First-principles data

Ni5Pt2Cu2 (space group C2/m) | r2SCAN | site moments (Pt) 0.27 μB | site moments (Cu) 0.03 μB
Al2MoO6 (space group P42/mnm) | r²SCAN + spin-orbit coupling | valence spin splitting 0.00 meV | valence spin splitting coefficient α 0.00 eV Å | conduction spin splitting 0.00 meV | conduction spin splitting coefficient α 0.00 eV Å
C10H13ClN3O3P (space group P-1, no. 2) | r²SCAN + spin-orbit coupling | valence spin splitting 0.00 meV | valence spin splitting coefficient α 0.00 eV Å | conduction spin splitting 0.00 meV | conduction spin splitting coefficient α 0.00 eV Å
Y5HfP6 (space group C2/m, no. 12) | r2SCAN | mean Bader basin volume (Y) 14.8 Å³ | mean Bader basin volume (Hf) 14.0 Å³ | mean Bader basin volume (P) 29.0 Å³
CaIr4Sn6 (space group I-42m, no. 121) | r2SCAN | permittivity at 633 nm (ε1) 18 | permittivity at 633 nm (ε2) 8.6
Bi6TaO12 (space group R-3, no. 148) | r2SCAN | states at the Fermi level per eV per atom of its element (Bi 6s) 0.27 | states at the Fermi level per eV per atom of its element (Bi 6p) 0.11 | states at the Fermi level per eV per atom of its element (Ta 5d) 0.062 | states at the Fermi level per eV per atom of its element (O 2p) 0.56
Ba2Ag6InAl (space group C2/m, no. 12) | r2SCAN | volume 26 Å³/atom
Ba2InO (space group Cmcm) | r²SCAN+rVV10 | interband ε2 (0.5 eV) 17 | interband ε2 (0.75 eV) 9.4 | interband ε2 (1 eV) 8.7 | interband ε2 (1.25 eV) 11 | interband ε2 (1.5 eV) 14 | interband ε2 (2 eV) 16
La2MgAl (space group P4/mmm) | r2SCAN | field gradient Vzz (La) -1.73 ×10²¹ V/m² | field gradient's asymmetry (La) 0.00 | quadrupole coupling size (La) 8.62 MHz | highest NQR line (La) 1.85 MHz | field gradient Vzz (Mg) 0.62 ×10²¹ V/m² | field gradient's asymmetry (Mg) 0.00
Rh3IrPt4 (space group I4/mmm, no. 139) | r2SCAN | states at the Fermi level per eV per atom of its element (Rh 4d) 1.70 | states at the Fermi level per eV per atom of its element (Ir 5d) 1.43 | states at the Fermi level per eV per atom of its element (Pt 5d) 1.25
Ti2NbIr (space group Fm-3m, no. 225) | r2SCAN | calculated band gap 0.0 eV
Sr2Ir4InSb3 (space group P-4m2, no. 115) | r2SCAN | interband ε2 (3 eV) 8.1 | interband ε2 (5 eV) 6.1